Simulation summary

r2SCAN+rVV10 predicts that MoReS4 (space group P-6m2) has a DOS near E_F (about ±0.2 eV) of 0.603 states/eV per atom. vdW-DF predicts that FeCo2Ni3 (space group P4mm, no. 99) has a DOS near E_F (about ±0.2 eV) of 1.069 states/eV per atom, a DOS spin polarization near E_F of -67.42 % and a max. atomic spin moment m_s of 2.525 μ_B. GGA-PBE gives Ga2AsN (space group R3m) a DOS near E_F (about ±0.2 eV) of 0.144 states/eV per atom, an intraband plasma frequency ω_p (E ∥ c) of 1.537 eV, a ρ_0λ averaged over transport directions of 48.33 10⁻¹⁶ Ω m², a (ρλ)_ab of 37.90 10⁻¹⁶ Ω m² and a ρ_0 × λ (∥ c) of 107.4 10⁻¹⁶ Ω m². GGA-PBEsol gives ZrMoN2 (space group P-6m2, no. 187) (+1% biaxial strain parallel to (0001), zero out-of-plane strain) a DOS near E_F (about ±0.2 eV) of 0.437 states/eV per atom, an average v_F of 4.570 10⁵ m/s, a strain energy per atom of 4.533 meV per atom and a mean biaxial stress (tension positive) of 5.716 GPa. GGA-PBE predicts that VNb2GeSi5 (space group I4mm, no. 107) (pressurized to 6 GPa) has a DOS near E_F (about ±0.2 eV) of 0.339 states/eV per atom. GGA-PBE predicts that MgCu2 (space group I4/mmm) (+3% uniaxial strain along [100], other dimensions held) has a DOS near E_F (about ±0.2 eV) of 0.324 states/eV per atom, an average v_F of 10.47 10⁵ m/s and a uniaxial stress (tension positive) of 2.127 GPa. PBEsol+SOC gives rock salt ZrN a DOS near E_F (about ±0.2 eV) of 0.329 states/eV per atom and an average v_F of 10.25 10⁵ m/s. LDA gives rock salt ScSe a DOS near E_F (about ±0.2 eV) of 0.557 states/eV per atom, an average v_F of 6.995 10⁵ m/s, a G_H of 49.54 GPa, a VRH-averaged elastic modulus E of 127.4 GPa, a C11 of 245.3 GPa and a C12 of 26.24 GPa. LDA gives CuGeO2 (space group P4/nmm) a DOS near E_F (about ±0.2 eV) of 0.270 states/eV per atom. GGA-PBEsol predicts that YTaCu2Si4 (space group P4mm) (+2.4% biaxial strain in the (110) plane) has a DOS near E_F (about ±0.2 eV) of 0.275 states/eV per atom, a strain energy per atom of 14.26 meV per atom and a mean biaxial stress (tension positive) of 5.949 GPa. r²SCAN predicts that Li3Ga2 (space group R-3m, no. 166) has a DOS near E_F (about ±0.2 eV) of 0.174 states/eV per atom. GGA-PBEsol gives MoCo2Ge (space group Fm-3m, no. 225) a DOS near E_F (about ±0.2 eV) of 1.746 states/eV per atom, an average v_F of 1.600 10⁵ m/s, a DOS spin polarization near E_F of -30.08 %, a max. atomic spin moment m_s of 0.865 μ_B, an intraband plasma frequency ω_p (isotropic average) of 4.100 eV and a ρ_0λ averaged over transport directions of 6.814 10⁻¹⁶ Ω m².